First-principles data

Formula  Symmetry  System  Functional  Result
hexagonal Th₅Bi₃  P6₃/mcm, hexagonal  (0001) surface plane, outermost layer 2 Th, subsurface Th₃Bi₃ and, on the other side, outermost layer Th₃Bi₃, subsurface 2 Th  r2SCAN+rVV10  mean specific surface energy 1.10 J/m²; half the trace of the mean surface stress tensor (tensile positive) 1.2 N/m
SrFe(PO4)F2  P21/c  (001) surface, ending in O over O (out of SrPO), F, SrP (out of SrPO) and O2F, from the bulk band edges  HSE06  IP 8.43 eV
orthorhombic Tm₂Pt  Pnma, orthorhombic  (001) surface plane, outermost layer Tm, subsurface Pt  r²SCAN  mean of the two principal surface stresses (tension positive) 1.0 N/m
orthorhombic Y₂Rh₃Ge₅  Ibam, orthorhombic  (110) surface plane, outermost layer a half layer of Rh, subsurface Ge  r²SCAN  surface energy γ 1.45 J/m²